DFT results

crystal; case; method; remark; thermochemical threshold energy at 0 K [eV]
Cr⁺ + Br + 2e⁻ channel of gas-phase CrBr electron ionization; -; B2GP-PLYP-D3(BJ)//ωB97X-D3(BJ); "not checked against measurements; includes a large, rough spin-orbit shift"; 10.09
dissociative (e,2e) reaction of gas-phase FeI₂(CO)₂ leading to neutral FeI(CO)₂ and the I⁺ ion; -; r2SCAN-D4//ωB97X-D3(BJ); "not checked against measurements; includes a large, rough spin-orbit shift; a ground state's spin is unsure"; 12.31
the gas-phase ion-pair formation e⁻ + AlMe2(OtBu) → AlMe2⁺ + OtBu⁻ + e⁻; -; ωB97M-V//ωB97X-D3(BJ); not checked against measurements; 9.37
dissociative attachment of an electron to an isolated P(CF₃) molecule yielding CF₃⁻ and atomic P; -; r2SCAN-D4//ωB97X-D3(BJ); not checked against measurements; 1.05
gas-phase dissociative ionization e⁻ + GaEt2 → GaEt + C2H5⁺ + 2 e⁻; -; ωB97M-V//ωB97X-D3(BJ); not checked against measurements; 9.19
Cl atom elimination from HfClBr₃ upon gas-phase electron capture to leave the HfBr₃⁻ anion; -; B2GP-PLYP-D3(BJ)//ωB97X-D3(BJ); not checked against measurements; 3.90
the gas-phase ion-pair formation e⁻ + NH2OH → H2NO⁺ + H⁻ + e⁻; parent molecule: hydroxylamine; ωB97M-V//ωB97X-D3(BJ); not checked against measurements; 11.57
gas-phase ion-pair dissociation e⁻ + CHFBr₂ → CFBr₂⁺ + H⁻ + e⁻; -; PBE0-D3(BJ)//ωB97X-D3(BJ); not checked against measurements; 11.37